Calculated properties

compound & space group & case & method & remark & result \\
\hline
ordered Sn0.5Si0.5C & P3m1, trigonal & same cell size and shape as PbSiC2 & GLLB-SC & - & orientationally averaged effective hole mass (harmonic average) 0.438 mₑ \\
Ca3In2N4 (calcium indium nitride) & C2/c, monoclinic & - & GLLB-SC & - & orientationally averaged effective hole mass (harmonic average) 0.671 mₑ \\
ordered Sn0.5Si0.5O2 & P-6m2, hexagonal & same cell size and shape as GeSiO4 & r²SCAN & doubtful & orientationally averaged effective hole mass (harmonic average) 6.577 mₑ \\
HfSn5N8 & F-43m & - & PBE & doubtful & orientationally averaged effective hole mass (harmonic average) 0.922 mₑ \\
YAlO3 (yttrium monoaluminate) & Pnma, orthorhombic & - & PBEsol & - & orientationally averaged effective hole mass (harmonic average) 0.985 mₑ \\
SnHfO3 & R-3 & -4.5% biaxial strain in the (0001) plane & optB88-vdW & - & orientationally averaged effective hole mass (harmonic average) 0.553 mₑ; strain energy per atom 47.97 meV per atom; mean in-plane stress σ_∥ (positive = tensile) -9.941 GPa \\
ordered Cd0.75Zn0.25S & Cm, monoclinic & +1.2% [100] uniaxial strain & optB88-vdW & - & orientationally averaged effective hole mass (harmonic average) 0.352 mₑ; strain energy per atom 0.587 meV per atom; uniaxial normal stress (compression negative) 0.630 GPa \\
Pb2HfZrO6 & Fm-3m & - & PBE & doubtful & orientationally averaged effective hole mass (harmonic average) 1.811 mₑ \\